At the r2SCAN+rVV10 level, perovskite SrHfO3 with 1 In for Hf and 1 Ta for Hf in 8 formula units (lowest arrangement found, stress-free, space group P-1) (remark: not checked against measurements) shows an average In bond length of 2.140 Å, a shortest nearest-neighbour bond length at In sites of 2.114 Å, an ECoN(In) of 5.9, a Δr_max(In) from the ideal site of 0.00 Å and a Δr_max(O) from the ideal site of 0.43 Å. According to RPBE//r2SCAN+rVV10, the ligand transfer F* + SiCl(CH3)3 → Cl* + SiF(CH3)3, which hands Cl to a top Hf atom (originally bonded to 5 F and 1 O) on amorphous HfO2 with 6.7 F per nm² (1.19 nm² cell) (remark: not checked against measurements; one patch of a glass that a learned potential made; the surface is metastable, as it has a lower form) has a binding energy of the reactant on the surface before reaction (negative if bound) of 0.05 eV, a ΔE (separated reactants → separated products) of -0.04 eV, a reaction energy to the adsorbed products, referenced to the separated reactants, excluding desorption of 0.20 eV and a ΔE_des of the gaseous product of -0.24 eV. At the r2SCAN-D4//ωB97X-D3(BJ) level, the gas-phase dissociative ionization e⁻ + SiI(NMe2) → SiI + NMe2⁺ (rearranged) + 2 e⁻ (remark: not checked against measurements) shows a thermodynamic threshold energy at 0 K of 9.65 eV. According to HSE06-D3(BJ)//r2SCAN+rVV10, the etch step ClF3(g) → ClF (near the surface, with no covalent bond to it) + F (on 1 As) + F (on 1 In) (ClF3 breaking its Cl-F bond) on bare In0.5Ga0.5As(110) (1.46 nm² cell) (remark: not checked against measurements; a lower product lies off this path; the alloy is an ordered stand-in) has an E(product) − E(separated reactants) of -4.30 eV. According to B3LYP-D4/C-PCM, the third transition state in the aqueous oxidation of the Si-Si bond of SiHF-Si on an edge of a ten-atom cage cut from silicon and capped with H, as on a (100) face (a cluster model of silicon) by H2O2 with F⁻ (3 further explicit waters, etchant at 1 mol/L, its parts already together, multistep oxidation; at this point: 2 Si-O bonds form, Si-Si breaks and O-O breaks) has a Si–Si distance to the leaving group of 2.478 Å, an imaginary-mode frequency ν_i (magnitude) of 477 1/cm, a bond-forming Si–O distance of 2.860 Å and an angle between the forming bond and the leaving-group bond of 100 deg. At the rev-vdW-DF2 on r2SCAN+rVV10 geometries level, one HF molecule on free-standing graphene with a V_2 defect whose 4 edge carbons are exchanged for N (remark: r2SCAN+rVV10 missed its lab check on the few such cases measured; partly strain, at r2SCAN+rVV10's lattice constant) shows a ΔE_TS for permeation (vs. free gas) of 2.89 eV and an activation barrier E_a for the physisorbed species to penetrate the sheet of 3.55 eV. According to r2SCAN ΔSCF, a complex of a N dopant on an O site and a Sr dopant on a La site in rhombohedral perovskite LaAlO3 (charge +2, atom: Sr with 11 O at 2.54 to 3.04 Å, 1 N at 2.64 Å and 2 Al at 3.16 to 3.21 Å, part of the defect) (remark: such values missed their lab check, which had only other elements) has a Sr 3d core-level binding energy shift relative to substitutional Sr on the La site in charge state -1 of 0.53 eV, a Sr 3d BE shift due to initial-state effects, relative to the Sr-on-La defect at q = -1 of 0.51 eV and a final-state contribution to the Sr 3d core-level shift relative to Sr on the La site in charge state -1 of 0.02 eV. According to PBEsol on HSE06 geometries, a complex of an Y dopant on a Hf site and an Y dopant on a Zr site in ordered Hf0.5Zr0.5O2 [Pc] (polar orthorhombic phase, Hf and Zr in alternate (001) planes, charge -1, spin 1/2, about C1 symmetry, nucleus: Y with 8 O at 2.15 to 2.98 Å, part of the defect, 2.38 Å from the atom with the most spin) (remark: this charge is never the stable one; the isotropic part lacks core polarization) has a ⁸⁹Y isotropic hyperfine coupling constant of 0.77 MHz and an anisotropic ⁸⁹Y hyperfine parameter b (A∥ = a + 2b) of -0.59 MHz. According to LAK on r2SCAN geometries, a Zn atom (bonded to 4 O; 3.78 Å from the defect) at an O vacancy (charge +2; the missing O was bonded to 2 Ga and 1 Zn; nearest metals Ga at 3.0 Å, Zn at 3.0 Å, Ga at 3.0 Å, Ga at 3.0 Å and Ga at 3.7 Å) in amorphous Ga-Zn oxide (Ga:Zn = 1:1) (remark: such values missed their lab check; a learned potential made the glass; includes a lasting rearrangement of the glass) has an electric quadrupole interaction constant C_Q(⁶⁷Zn) of 13.9 MHz. At the ωB97M-V//ωB97X-D3(BJ) level, the gas-phase oxidative addition Rh(acac)(cod) + CH3CH2I → Rh(C2H5)(acac)(cod)I (acac: acetylacetonate, cod: 1,5-cyclooctadiene) shows an Eckart tunnelling correction κ for the highest-energy TS at 100 °C of 1.1, an Eckart tunnelling correction κ for the highest-energy TS at 200 °C of 1.1, an Eckart tunnelling correction κ for the highest-energy TS at 300 °C of 1 and an Eckart tunnelling correction κ for the highest-energy TS at 400 °C of 1. According to LAK on r2SCAN geometries, a Ga atom (bonded to 5 O at 1.82 to 2.17 Å) in non-crystalline In-Ga oxide of metal composition In:Ga = 1:5 (defect-free, melt-quenched sample 7) (remark: such values missed their lab check; a learned potential made the glass) has a ⁷¹Ga quadrupole coupling constant (C_Q) of 12.8 MHz. At the HSE06 on r2SCAN geometries level, a Ga atom (bonded to 4 O; 3.30 Å from the defect) at interstitial H (charge -1; as a hydroxyl; nearest metals Ga at 2.4 Å, Zn at 2.5 Å, Zn at 2.7 Å, Ga at 3.2 Å and Ga at 3.2 Å) in non-crystalline Ga-Zn oxide of metal composition Ga:Zn = 2:1 (remark: such values missed their lab check; a learned potential made the glass; metals trap two of the electrons) shows a ⁷¹Ga quadrupole coupling constant (C_Q) of -25.4 MHz. According to r2SCAN+rVV10, AlN with dual cation substitution by Mg (8.33%) and Si (8.33%) in the layered-hexagonal (h-BN-type) phase, layers held planar (Al40Mg4Si4N48 SQS supercell, one configuration, coherent with wurtzite (0001) at -2% biaxial strain) has an ECN of Al of 3.3, an average bond length of Al of 1.779 Å, an ECN of Mg of 3.5, an average bond length of Mg of 1.893 Å, an ECN of Si of 3.2 and an average bond length of Si of 1.688 Å. At the HSE06 level, migration of the Sb interstitial in theta-Al2O3 (path: the lowest for long-range travel along one line, charge -1) (remark: not checked against measurements) shows a lowest eigenvalue of the saddle-point elastic dipole tensor relative to the orientation-averaged ground state (positive for lattice expansion) of -3.9 eV, a second-largest eigenvalue of the migration dipole tensor P_sad − ⟨P_gs⟩, ground state averaged over its orientations, positive sign for dilation of 4.2 eV and a max. principal value of the migration dipole tensor, transition state minus orientational average of the ground state (> 0 for expansion) of 13.9 eV. According to r2SCAN+rVV10, an O atom (in C12H9Co2O6; bonded to C; O-C 1.17 Å; one of 4 alike) of reacted dicobalt hexacarbonyl tert-butylacetylene (split into C12H9Co2O6 (on Pt) and H (on Pt)) on bare Pt(111) (coverage 0.94 per nm²) (remark: other products may be lower) has a height z (z = 0 at the top heavy atom of the adsorbate-free surface) of 2.9 Å. According to r2SCAN on RPBE geometries, Nb on Co's site at the prismatic ⟨a⟩ edge dislocation in hexagonal Co [P63/mmc] (b = 1/3⟨11-20⟩, ξ ∥ [0001], gliding on (1-100), periodic images of the defect 8.2 Å apart along the line) (remark: this method missed its lab check in other metals; this method wrongly puts fcc cobalt below hcp) has an E_b to the dislocation, positive if attractive of 1.39 eV. According to r²SCAN, a Ga atom (bonded to 4 O; to 6 O without the defect; 2.24 Å from the defect) at an O vacancy (charge +2; the missing O was bonded to 2 In and 1 Ga; nearest metals In at 2.1 Å, Ga at 2.2 Å, In at 2.5 Å, In at 2.9 Å and In at 3.1 Å) in amorphous In-Ga oxide (In:Ga = 1:2) (remark: not checked against measurements; a learned potential made the glass; includes a lasting rearrangement of the glass; without the cell's charged background, about 0.2 eV higher per unit of positive charge; with the core hole its sign may differ) has an initial-state Ga 1s core-level shift (CLS) from the mean Ga binding energy in the defect-free film of 0.21 eV and an initial-state contribution to the Ga 1s binding energy shift, referenced to the same atom with no defect present of 0.49 eV. At the HSE06 on r2SCAN geometries level, an O atom (bonded to 3 Ga; 2.94 Å from the defect) at an O vacancy (charge 0; the missing O was bonded to 3 Ga; nearest metals Ga at 2.2 Å, Ga at 2.3 Å, Ga at 2.3 Å, Zn at 2.8 Å and Ga at 3.1 Å) in amorphous In-Ga-Zn-O (In:Ga:Zn = 1:4:1) (remark: such values missed their lab check; a learned potential made the glass; includes a lasting rearrangement of the glass) shows a ¹⁷O quadrupolar coupling constant C_Q of 6.47 MHz. According to PBEsol on HSE06 geometries, an N dangling bond (backed by two Si and one Ga) (charge -1; 1.3 Å into the amorphous Si3N4 from the interface at the Ga face (0001) of GaN; nearest its centre are N at 0.0 Å, Si at 1.7 Å and Si at 1.8 Å) in a stack of Si3N4/GaN system (polar GaN orientations) (remark: atoms' shifts narrowly missed their lab check; one small model of the interface) has an initial-state Si 2p XPS shift produced by the defect at a single atomic site 3.6 Å from its center of -0.53 eV. According to PBEsol on r2SCAN geometries, dissolved Fe in Mo3Si [Pm-3n] (rich limits set by the pure elements or spontaneous vacancies, ignoring other compounds) (remark: the same calculation in r2SCAN missed its lab check; this route is in doubt) has a Mo-rich equilibrium activation enthalpy of diffusion via V_Mo, with its most stable site as the zero of energy of 5.05 eV and an activation energy for Mo-vacancy-mediated diffusion at equilibrium under Si-rich conditions, referenced to the most stable site of 3.96 eV. At the DD-RSH-CAM level, a Ru dopant on a Dy site in bixbyite Dy2O3 (8a site, CN = 6 (O), d_avg = 2.28 Å) (remark: not converged with the cell's size; less sure for a partly filled d or f shell; a charge may not be stable; the carriers may be the host's own; the host's gap may be too wide) shows a charge-state transition level (3+/4+) referenced to the VBM of 0.37 eV, a charge-state transition level (3+/4+) under the CBM of 6.35 eV, a charge-state transition level (2+/3+) referenced to the VBM of 0.57 eV and a charge-state transition level (2+/3+) under the CBM of 6.16 eV. At the rev-vdW-DF2 level, an ordered monolayer of the carboxylic acid C3H6O2 (R-COOH → RCOO* + H*, R = ethyl, H* on a surface anion) on clean rutile TiO2(110) (molecular coverage 2.61 nm⁻², 1 per periodic cell) (remark: this kind of calculation missed its lab check; sensitive to the slab's thickness) shows a SAM thickness (uncoated surface's top atom to molecules' top atom, H atoms excluded) of 3.4 Å. At the r2SCAN+rVV10 level, gallium and phosphorus co-doped tetragonal-phase Hf0.5Zr0.5O2 (P42/nmc), at 3.12% and 3.12% of cation sites, respectively (zero pressure, one Hf15Zr15GaPO64 SQS) shows a volume per cation of 33.20 Å³. At the r2SCAN on HSE06 geometries level, a complex of a Fe dopant on a Ga site and a N dopant on an O site in β-Ga2O3 (charge +1, spin 5/2, on the Ga site with 6 O at a mean 2.00 Å and the O site with 3 Ga at a mean 1.87 Å, about Cs symmetry, nucleus: N with 1 O at 1.51 Å, 2 Ga at 1.96 Å and 1 Fe at 2.09 Å, part of the defect, 2.09 Å from the atom with the most spin) (remark: in a test radical the isotropic part was over 25% off the all-electron value) shows an isotropic ¹⁴N hfcc of 10.2 MHz and a nitrogen-14 anisotropic hyperfine parameter (A∥ − a)/2 of 1.41 MHz. According to optB88-vdW//rev-vdW-DF2, the reaction CH3OH* → CH3O* + H* on Rh(111) precovered with 1.9 acac per nm² (1.57 nm² cell, acac: acetylacetonate) (remark: the same calculation in rev-vdW-DF2 missed its lab check on clean surfaces' barriers; the barrier may be too high, as the path starts above the reactants' lowest state; the clean surface's cell may differ in width) has an E_TS(covered) − E_TS(clean), both relative to the gas phase of -0.04 eV. According to G0W0@ωB97X-D3(BJ)//ωB97X-D3(BJ), gaseous Si(O)HMe (name: hydrido(methyl)oxosilicon) has a binding energy of the occupied level numbered 1 from the HOMO, degenerate sets counted once of 10.5 eV, a binding energy of the occupied level numbered 2 from the HOMO, degenerate sets counted once of 11.3 eV, a binding energy of the occupied level numbered 3 from the HOMO, degenerate sets counted once of 12.4 eV, a binding energy of the occupied level numbered 4 from the HOMO, degenerate sets counted once of 13.3 eV, a binding energy of the occupied level numbered 5 from the HOMO, degenerate sets counted once of 15.4 eV and a binding energy of the occupied level numbered 6 from the HOMO, degenerate sets counted once of 17.0 eV. According to DD-RSH-CAM, C on Si's site in ZrSiO4 [I41/amd] (remark: this charge state isn't settled) has a C–O nearest-neighbour bond length for charge +2 of 1.24 Å, a C off-site displacement, q = +2 of 0.53 Å, a C–O nearest-neighbour bond length for charge +1 of 1.27 Å, a C off-site displacement, q = +1 of 0.63 Å, a C–O nearest-neighbour bond length for charge 0 of 1.40 Å and a C off-site displacement, q = 0 of 0.00 Å. At the r2SCAN on r2SCAN+rVV10 geometries level, the reaction Si-OH + HBr → Si-Br + H2O of one molecule with one Si-OH bond in amorphous SiO2 with one OH group to six Si (modelled as Si36O75H6) (lowest found in a search over such bonds) (remark: the same calculation in r2SCAN+rVV10 missed its lab check on reaction energies; the glass is a bond-switching model) shows a ΔE_rxn (vs. free molecule + empty glass, by-product removed to the gas phase, negative = favourable) of 0.30 eV. According to HSE06-D3(BJ)//r2SCAN+rVV10, the etch step (*Ge)SiHF2 → *GeH + SiF2(g) (SiF2 leaving) on H/Ge(111) at a coverage of one H on every top-layer Ge atom (1.25 nm² surface cell) (remark: r2SCAN+rVV10 missed its lab check on barriers) has a reaction barrier of 2.47 eV. According to rev-vdW-DF2, an ordered monolayer of the alkyne C12H5F17 (Si-H* + R-C≡CH → Si-CH=CHR*, R = 1H,1H,2H,2H-perfluorodecyl) on Si(110), with one H on each top Si atom (2.39 molecules per nm², 1 per cell) (remark: not checked against measurements) has a SAM formation energy per molecule vs the unfunctionalized surface and gas-phase precursor (negative if exothermic) of -2.67 eV and a grafting energy per unit area from the vapour onto the ungrafted surface (negative = favourable) of -6.4 eV/nm². According to ωB97X-D3(BJ), the gas-phase abstraction Pt(MeCp)(CH3)3 + F → Pt(cyclo[C(CH2)CHCHCHCH])(CH3)3 + HF has a 298 K reaction entropy at 1 bar of 16.8 J/(mol K) and a zero-point vibrational energy contribution to the heat of reaction of -11.1 kJ/mol. According to r²SCAN, an O atom (bonded to 1 In and 2 Ga; 3.90 Å from the defect) at interstitial H (charge +1; as a hydroxyl; nearest metals Zn at 2.4 Å, In at 2.6 Å, Zn at 2.8 Å, Ga at 3.2 Å and Ga at 3.4 Å) in amorphous In-Ga-Zn oxide (In:Ga:Zn = 3:2:1) (remark: such values missed their lab check; a learned potential made the glass) has a ¹⁷O quadrupolar coupling constant C_Q of 4.73 MHz and an asymmetry parameter of the nuclear quadrupole interaction of 0.59.